At the PET-OMat-S (machine-learned potential) level, V2YLaO6 [P4/mmm] (remark: without LO-TO splitting) shows a top optical phonon of 736 cm⁻¹.

At the DFT-PBEsol level, Mg3Cd2O5 [Immm] (+2% biaxial strain in the (001) plane) shows a lattice constant a of 3.150 Å, a lattice constant b of 4.526 Å, a lattice constant c of 15.64 Å, a density of 5.627 g/cm³, a mean distance to the nearest neighbour of 2.160 Å and a shortest distance from Cd to its first shell of neighbours of 2.270 Å.